Within optB88-vdW//rev-vdW-DF2, the reaction MoO2(acac)2(g) + 2 O2(g) → Mo(s) + 10 CO(g) + 7 H2(g) (acac: acetylacetonate) (remark: this method missed its lab check, putting depositions too far uphill) is found to have an electronic reaction energy of 7.14 eV, a reaction free energy with each gas at 1 bar (200 °C) of -4.39 eV, a reaction free energy with each gas at 1 bar (300 °C) of -6.38 eV and a reaction free energy with each gas at 1 bar (400 °C) of -8.38 eV.
Within RPBE//rev-vdW-DF2, the reaction Ru(EtCp)(dmpd)(g) + 38 O3(g) → Ru(s) + 14 CO2(g) + 38 O2(g) + 10 H2O(g) (dmpd: 2,4-dimethylpentadienyl) (remark: this method missed its lab check, putting depositions too far uphill) is found to have an electronic reaction energy of -133.83 eV, a reaction free energy with each gas at 1 bar (200 °C) of -149.18 eV, a reaction free energy with each gas at 1 bar (300 °C) of -152.51 eV and a reaction free energy with each gas at 1 bar (400 °C) of -155.76 eV.